Computed values

| Crystal | Symmetry | System | Functional | Result |
|---|---|---|---|---|
| thorium antimonide Th3Sb4 | I-43d, #220 | - | r²SCAN and r²SCAN+rVV10 | highest polar longitudinal frequency 159 cm-1 |
| Bi2P4O13 | C2/c | - | DFT (r2SCAN) | energy above hull 0.0 meV/atom; cohesive energy 5.05 eV/atom; density 4.70 g/cm³; formation energy with spin-orbit coupling -2.092 eV/atom |
| Ba2TiSe2S2 | I4/mmm, #139 | conduction-band electrons | HSE06 + spin-orbit coupling | Seebeck coefficient at 900 K (doping 1e+18 per cm³) -147 μV/K; Seebeck coefficient at 900 K (doping 1e+19 per cm³) -212 μV/K; Seebeck coefficient at 900 K (doping 1e+20 per cm³) -145 μV/K |
| Ga2SiO4F2 | Pnma, #62 | temp. 300 K | DFT (r2SCAN) | lattice thermal conductivity within one 100 nm grain (a) 5.9 W/(m K); lattice thermal conductivity within one 100 nm grain (b) 5.9 W/(m K); lattice thermal conductivity within one 100 nm grain (c) 6.3 W/(m K) |